Crystal; System; Functional; Remark; Result
gaseous Ir(Me-amd)2; name: bis(N,N'-dimethylacetamidinato)iridium; ωB97M-V//ωB97X-D3(BJ); -; "Ir 5d component of the MO emptied upon vertical ionization 83 %; C 2p component of the MO emptied upon vertical ionization 13 %; r_rms (ionized orbital, vertical ionization) 1.6 Å"
gaseous IrCp(thf); name: (cyclopentadienyl)(tetrahydrofuran)iridium; ωB97M-V//ωB97X-D3(BJ); a ground state's spin is unsure; "Ir 5d component of the MO emptied upon vertical ionization 52 %; C 2p component of the MO emptied upon vertical ionization 41 %; fraction of the orbital vacated by vertical ionization not spanned by the occupied free-atom shells 5 %; r_rms (ionized orbital, vertical ionization) 1.8 Å"